Within r2SCAN with half a core hole, an O atom (neighbours Ga at 1.85 Å (which has 4 O), Ga at 1.86 Å (4 O), In at 2.14 Å (5 O)) in InGaZnO4 (amorphous, low density, 5.24 g/cm³) (pristine structure from quench run 7, 1 eV line broadening, absolute energy scale set by the measured peak of ZnO) (remark: not checked against measurements; a learned potential made the glass) is found to have a peak absorption cross section at the oxygen K edge (1st peak out of 2) of 1.15 Mb and an O K-edge XAS peak cross-section (peak 2 of 2) of 0.99 Mb.
La on Zr's site next to a vacancy of O in monoclinic ZrO2 [P21/c] (charge +1, on the O site with 3 Zr at 2.05 to 2.16 Å, atom: O with 4 Zr at 2.12 to 2.41 Å, 2.2 Å from the defect) was studied in HSE06 ΔSCF on r2SCAN geometries (remark: such values missed their lab check), where its oxygen 1s core-electron binding energy minus its value at the same site in the defect-free lattice equals 0.68 eV and its O 1s core-level binding energy shift relative to the average over O sites in the perfect crystal equals 0.93 eV.
an SnS-type monolayer of SnSiSSe (Si and Se above, Sn and S below) (in a form that is relaxed from a start with the two planes slid opposite ways, and the metals close together between the chalcogens, on the polar form's lattice) was studied in DFT-PBEsol (remark: not checked against measurements), where its E − E_polar equals -117.51 meV per 4-atom cell.
the gas-phase oxygen atom transfer reaction IrCl(CO)2 + N2O → IrOCl(CO)2 + N2 was studied in ωB97M-V//ωB97X-D3(BJ) (remark: this method missed its lab check on transition metals' reaction enthalpies; a ground state's spin is unsure; strong spin-orbit coupling is left out), where its enthalpy change from reactants to products at 298 K equals -91.2 kJ/mol, its free enthalpy of reaction Δ_rG at 100 °C and 1 bar equals -94.8 kJ/mol, its free enthalpy of reaction Δ_rG at 200 °C and 1 bar equals -96.0 kJ/mol, its free enthalpy of reaction Δ_rG at 300 °C and 1 bar equals -97.3 kJ/mol and its free enthalpy of reaction Δ_rG at 400 °C and 1 bar equals -98.8 kJ/mol.
The etch step CF3I(g) → CF3 (on 1 Si) + I (on 1 Si) (CF3I breaking its C-I bond) on Si(111)(2×2) surface reconstructed with adatoms and rest atoms, no adsorbates (A = 1.54 nm² per surface cell) was studied in HSE06-D3(BJ)//r2SCAN+rVV10 (remark: not checked against measurements), where its pre-reaction adsorption energy, negative for a bound state equals -0.57 eV and its product energy with respect to the separated reactants equals -3.40 eV.
Within vdW-DF2, H2O2 on the bare copper (100) surface (coverage 0.99 per nm², reacted: split into 2 × OH (on Cu), 1 O-O bond opened) (remark: the same calculation in r2SCAN+rVV10 missed its lab check; other products may be lower) is found to have a reactive adsorption energy from the gas (negative if exothermic) of -3.67 eV.
A surface Ti atom (bonded to 5 O, and to O of the adsorbate; 1.6 Å below the adsorbate-free surface's top heavy atom) beside intact adsorbed H2O2 on hydroxylated anatase TiO2(001) at a terminal OH coverage of 4.7 nm⁻² (adsorbed at an areal density of 0.78/nm²) was studied in HSE06 ΔSCF on r2SCAN+rVV10 geometries (remark: the real surface's full reconstruction is left out; its calibration, in a metal, may not carry over; less sure for a transition metal in a compound), where its Ti 2p3/2 core ionization energy (relative to the vacuum level of the surface with no adsorbate, calibrated using one experimental peak) equals 463.78 eV.
Li_Ga–Al_Ga in monoclinic Ga2O3 (charge -1, spin 1/2, on the Ga site with 4 O at a mean 1.84 Å and the Ga site with 6 O at a mean 2.00 Å, about C1 symmetry, nucleus: Al with 6 O at 1.78 to 2.05 Å, part of the defect, 4.31 Å from the atom with the most spin) was studied in r2SCAN on HSE06 geometries, where its ²⁷Al quadrupolar coupling constant equals -7.43 MHz and its net spin within the atom's Voronoi cell equals 0.000 electrons.
A surface O atom (bonded to 2 Al, and to Al of the adsorbate; level with the adsorbate-free surface's top heavy atom) beside the adsorbed product of the step O-H* + AlMe2(OiPr) → O-AlMe(OiPr)* + CH4 on hydroxylated α-Al2O3(0001) slab carrying 15.3 bridging OH groups per square nanometer of surface (adsorbed at an areal density of 0.73/nm²) was studied in r2SCAN on r2SCAN+rVV10 geometries (remark: the product may have lower forms), where its Bader charge on O in the ground state equals -1.66 e and its Bader charge of O with the core hole (hole charge included) equals -0.93 e.
a short-circuited TiN(111)/Hf0.5Zr0.5O2(001)/TiN(111) capacitor with a polar Pca2_1 film and Ti-terminated electrodes (8 cation planes thick, ordered alloy, rock-salt TiN strained to fit the film, single domain, polarization counted from cubic fluorite, with Ga in place of all the outermost cations and 1/2 O removed for each outermost cation at its top interface, polarized toward the top interface, at the interface that the polarization points toward) was studied in r2SCAN+rVV10 (remark: not checked against measurements; an interface reacted), where its vertical distance between the outermost film cations and the electrode's surface plane equals 2.30 Å, its buckling of the first electrode layer equals 0.13 Å, its Bader charge per unit area of the electrode half nearer the interface equals 7.01 e/nm², its mean Bader charge q_Bader of the film's outermost O equals -1.29 e and its greatest out-of-plane protrusion of the film's O atoms past its interfacial cation layer equals 1.23 Å.
vacancy-mediated diffusion of substitutional Cl paired with a vacancy on the Rh sublattice along the Σ3 (112)[1-10] symmetric tilt boundary of CsCl-type RhAl was studied in DFT-r2SCAN (remark: not checked against measurements), where its defect segregation energy with respect to bulk RhAl (negative = bound) equals -1.66 eV.
the reaction HCOOH* → HCO* + OH* on Rh(111) precovered with 1.3 hfac per nm² (1.57 nm² cell, hfac: hexafluoroacetylacetonate) was studied in optB88-vdW//rev-vdW-DF2 (remark: the same calculation in rev-vdW-DF2 missed its lab check on clean surfaces' barriers; the barrier may be too high, as the path starts above the reactants' lowest state), where its forward barrier E_a,fwd, referenced to the adsorbed reactant equals 0.58 eV and its reverse activation energy relative to the separately adsorbed products equals 0.63 eV.
An ordered monolayer of the aminosilane C8H21NSi (O-H* + R-SiMe2(NMe2) → O-SiMe2R* + HNMe2, R = butyl) on hydroxylated rutile SnO2(110), with 4.7 terminal OH and 4.7 bridging OH per nm² (3.11 molecules per nm², 2 per cell) was studied in r2SCAN+rVV10 on rev-vdW-DF2 geometries (remark: this kind of calculation missed its lab check; sensitive to the slab's thickness; such changes were mostly too negative), where its ΔWF upon coating (vacuum-level offset, band bending not included) equals -0.38 eV.
An O atom (neighbours Ga at 1.87 Å (which has 4 O), Ga at 2.05 Å (3 O), In at 2.23 Å (6 O), In at 2.23 Å (6 O); 3.35 Å from the defect) at an O vacancy holding one H (charge -1; as H on metal; the missing O was bonded to 2 Ga and 1 Zn; nearest metals Ga at 1.6 Å, Zn at 1.7 Å, Ga at 1.9 Å, Ga at 2.9 Å and Zn at 3.4 Å) in a-In–Ga–Zn–O with cation ratio In:Ga:Zn = 1:3:2 was studied in HSE06 ΔSCF on r2SCAN geometries (remark: not checked against measurements; a learned potential made the glass; it may ionize in a larger cell; metals trap two of the electrons, and in HSE06 such forms are almost never as stable as charge +1; without the cell's charged background, about 0.2 eV higher per unit of positive charge), where its O 1s core-level binding energy shift relative to the O average in the defect-free film equals -0.38 eV.
Interstitial W next to a vacancy of Co in CoSi2 [Fm-3m] (in a hole beside the vacant site) was studied in RPBE (remark: not checked against measurements), where its formation energy relative to that of off-center W on Co's site equals -0.29 eV, its ΔE_f relative to the most stable W site (Co-rich limit set by E_f = 0 for a native defect) equals 1.42 eV, its ΔE_f relative to the most stable W site (Si-rich limit set by E_f = 0 for a native defect) equals 0.37 eV and its ΔE_f relative to the most stable W site (midpoint chemical potentials) equals 0.83 eV.
Ge_Al–C_N in AlN (charge -1, spin 1/2, about Cs symmetry, nucleus: N with 3 Al at 1.86 to 1.87 Å and 1 Ge at 2.05 Å, 2.05 Å from the atom with the most spin) was studied in PBEsol on HSE06 geometries (remark: this charge is never the stable one), where its ¹⁴N isotropic hyperfine coupling constant equals 59.5 MHz, its nitrogen-14 anisotropic hyperfine parameter (A∥ − a)/2 equals 4.38 MHz, its e²Qq/h (¹⁴N) equals 1.36 MHz and its net spin within the atom's Voronoi cell equals 0.110 electrons.
A surface Ru atom (bonded to 6 Al and 4 Ru, and to Mg of the adsorbate; level with the adsorbate-free surface's top heavy atom; one of 2 alike) beside intact adsorbed MgCp2 on clean RuAl(110) (adsorbed at an areal density of 1.00/nm²) was studied in PBEsol ΔSCF on r2SCAN+rVV10 geometries (remark: its lab check passed, but had no case like this; partly dissociated, with a bond stretched by over 18%; its calibration, in a metal, may not carry over; at best metastable, as a reacted form is lower), where its binding energy of the Ru 3d5/2 photoemission line (zero at the Fermi level, calibrated using one measured line) equals 278.57 eV.
initially bare Pd(111), after adsorbing 7.6 O per nm² (0.79 nm² cell) was studied in r2SCAN+rVV10 (remark: a rebuilt layer, which a real surface needn't reach; from a provisional projection; its electronic state is in doubt; r2SCAN+rVV10's magnetism here may be an artefact), where its mean ICOHP per O-Pd bond, added O with 3 Pd neighbors equals -3.21 eV and its average O–Pd ICOBI of added O atoms coordinated to 3 Pd equals 0.44.
Te diffusion along the coincidence interface of Rh(111) with Al-terminated α-Al2O3(0001) (matched at 3:1 surface cells, rotated by 30°, Al2O3 strained by -2.2% and -2.2%) was studied in DFT-r2SCAN (remark: this method missed its lab check; an idealized interface; the cell's two interfaces act on each other across the thin layer), where its Te_Rh–V_Rh pair migration barrier along [-101] equals 1.95 eV and its Te_Rh–V_Rh pair migration barrier along [1-21] equals 1.95 eV.
Within rev-vdW-DF2 on r2SCAN+rVV10 geometries, the reaction Si-OH + HBr → Si-Br + H2O of one molecule with one Si-OH bond in SiO2 (amorphous, Si:OH = 6:1, model formula Si36O75H6) (minimum over the sampled bonds of this type) (remark: barely checked against measurements; the glass is a bond-switching model; probably about 0.2 eV too low, to judge by coupled cluster on molecules) is found to have a reaction barrier measured from the free molecule and the empty glass of 0.62 eV.
Within LAK ΔSCF on r2SCAN geometries, an O atom (neighbours Ga at 1.88 Å (which has 3 O), Zn at 1.89 Å (4 O), In at 2.12 Å (5 O); 3.48 Å from the defect) at an O vacancy holding one H (charge -1; as H on metal; the missing O was bonded to 1 In and 2 Ga; nearest metals Ga at 1.7 Å, Ga at 2.1 Å, Ga at 2.5 Å, In at 3.2 Å and In at 3.4 Å) in a-In–Ga–Zn–O with cation ratio In:Ga:Zn = 1:2:1 (remark: not checked against measurements; a learned potential made the glass; metals trap two of the electrons, and in HSE06 such forms are almost never as stable as charge +1; includes a lasting rearrangement of the glass; without the cell's charged background, about 0.2 eV higher per unit of positive charge) is found to have an O 1s core-level binding energy shift relative to the O average in the defect-free film of -0.96 eV.
Within ωB97X-D3(BJ), the reaction SnCl2 + CH3C(O)OH → Sn(CH3C(O)O)Cl + HCl in the gas phase is found to have a singlet TS entropy relative to isolated reactants (T = 298 K, p = 1 bar) of -163.1 J/(mol K) and a ΔE_ZPE (singlet TS minus separated reactants) of -8.1 kJ/mol.
Within DFT-r2SCAN, a Ge monovacancy in the vicinity of the Si0.75Ge0.25(110)/SiO2 interface with Si0.75Ge0.25 epitaxially strained to Si (distance from interface 2 into Si0.75Ge0.25 = 2.6 Å, 4 bonds to Si) (remark: one site in one model; shallow levels aren't counted; includes a wider rearrangement of the stack; the defect moves or rebonds away from this site) is found to have a stable charge state at the VBM of Si0.75Ge0.25 of 0.00 e and a q(E_F = E_CBM), Si0.75Ge0.25 of -1 e.
the oxidative addition Mo(CO)5(g) + H2S(g) → MoH(SH)(CO)5(g) was studied in ωB97X-D3(BJ) (remark: the path may end in a higher isomer of the product), where its S···H distance for the cleaved bond in the product equals 4.02 Å, its MBO of the broken S–H bond in the product equals 0.02, its d(Mo–S) of the new bond in the product equals 2.49 Å, its Mayer bond order of the new Mo-S bond in the product equals 1.00, its d(Mo–H) of the new bond in the product equals 1.71 Å and its Mayer bond order of the new Mo-H bond in the product equals 0.70.
An O atom (bonded to 1 In and 3 Ga; 3.19 Å from the defect) at an O vacancy (charge 0; the missing O was bonded to 3 Ga; nearest metals Ga at 1.5 Å, Ga at 2.0 Å, Ga at 2.1 Å, In at 3.5 Å and Ga at 3.7 Å) in amorphous In-Ga mixed oxide with a molar In-to-Ga ratio of 1:5 was studied in DFT-r2SCAN (remark: such values missed their lab check; a learned potential made the glass), where its C_Q(¹⁷O) equals -2.32 MHz and its η (EFG) equals 0.83.
A surface Ti atom (bonded to 9 Ti, and to O of the adsorbate; level with the adsorbate-free surface's top heavy atom; one of 3 alike) beside reacted acetic acid (split into C2H3O (on Ti) and OH (on Ti)) on uncovered (0001) face of titanium (adsorbed at an areal density of 0.84/nm²) was studied in r2SCAN ΔSCF on r2SCAN+rVV10 geometries (remark: its lab check passed, but had no case like this; other products may be lower), where its binding energy of the Ti 2p3/2 photoemission line (zero at the Fermi level, calibrated using one measured line) equals 453.81 eV, its Ti 2p3/2 binding energy shift relative to the substrate peak equals 0.09 eV, its ΔBE_initial(Ti 2p3/2) vs. substrate peak equals 0.23 eV and its final-state component of the Ti 2p3/2 CLS (referenced to the substrate line) equals -0.14 eV.
Within one-shot HSE06 on r2SCAN+rVV10 orbitals and geometries, an unsupported (101) slab of rutile GeO2 (space group P42/mnm) containing 6 cation layers (2×1 slab, coverage of 6 H2O per 46 Å² on each face) (remark: not checked against measurements; some molecules are loosely bound and turn easily; sensitive to the arrangement of H; the k-mesh can miss a band edge) is found to have an electron affinity from the bulk CBM, averaged over both surfaces of 3.49 eV.
Within RPBE//r2SCAN+rVV10, the reaction GeCl3* + H* → GeCl2* + HCl(g) (elimination from an adsorbed fragment; the group's Cl leaves with the other site's H) at neighbouring atoms of two dimers in one row (Ge-GeCl3 and Ge-H) on otherwise saturated H/Si(001)-(2×1) surface (lateral cell size 2.36 nm²) (remark: not checked against measurements; the path ends above the lowest product, and the step's own rise may be far lower; the path's product lies well above the lowest) is found to have an overall energy barrier including desorption (largest rise from any state to a subsequent one) of 1.93 eV.
the reaction CHCHCHCHCHCH* → CHCHCHCHCCH* + H* on W(110) was studied in optB88-vdW//rev-vdW-DF2 (remark: not checked against measurements), where its reaction energy with each species adsorbed separately equals -0.90 eV.
Within rev-vdW-DF2, Pd in place of one Co atom 0.1 Å below the Co/Si-terminated CoSi(100) surface is found to have a Δz of Pd from the topmost clean-surface atoms (positive outward) of 0.19 Å, a deviation of the palladium atom from the regular lattice position of 0.25 Å, a nearest Pd–Si separation of 2.42 Å, a nearest Pd–Co separation of 2.78 Å, a Bader charge of the palladium atom of -0.64 e and a maximum host-atom displacement Δr_max of 0.14 Å.
Within PBEsol on HSE06 geometries, Ti_Hf–C_O in ZrHfO4 [Pc] (polar orthorhombic phase, Hf and Zr in alternate (001) planes, charge +1, spin 1/2, on the O site with 2 Hf and 1 Zr at a mean 2.11 Å, about C1 symmetry, nucleus: Ti with 6 O at 1.96 to 2.33 Å and 1 C at 2.02 Å, part of the defect, 2.02 Å from the atom with the most spin) (remark: transition-metal guests' couplings missed their lab check; this charge is never the stable one; much of the isotropic part may be the PAW potential's error; the orbital term is left out, and may be large) is found to have an isotropic HFCC of titanium-47 of 1.07 MHz.
Within DFT-r2SCAN, an O atom (bonded to 2 In and 1 Ga; 3.66 Å from the defect) at an O vacancy holding one H (charge -1; as H on metal; the missing O was bonded to 2 In and 1 Ga; nearest metals Ga at 1.6 Å, In at 1.6 Å, In at 2.8 Å, Ga at 3.2 Å and Zn at 3.5 Å) in amorphous In-Ga-Zn oxide (In:Ga:Zn = 2:1:2) (remark: such values missed their lab check; a learned potential made the glass; it may ionize in a larger cell; metals trap two of the electrons, and in HSE06 such forms are almost never as stable as charge +1) is found to have a C_Q(¹⁷O) of 5.36 MHz and a η (EFG) of 0.39.